First-principles data

monoclinic RbY(NH2)4 [C2/c, No. 15] by DFT-r2SCAN -> electron effective mass along b 0.47 mₑ, electron effective mass along a direction 2° from [100] 0.49 mₑ, electron mass 2° off the ab-plane normal 0.52 mₑ
trigonal Ba3Al2ThO8 [P-3m1, No. 164] by DFT-r2SCAN -> ab-plane effective electron mass 0.44 mₑ, electron effective mass along the c axis 0.70 mₑ
Ni(IO3)2·2H2O [Pbca] by r2SCAN+rVV10 -> electron effective mass along b 0.37 mₑ, m_e*[100] 0.92 mₑ, electron effective mass along the c axis 1.4 mₑ
monoclinic C22H18Br4O4 [C2/m, No. 12] by r2SCAN+rVV10 -> electron effective mass along b 0.33 mₑ, m_e*[100] 5.5 mₑ, conduction-band effective mass normal to the (001) plane 37 mₑ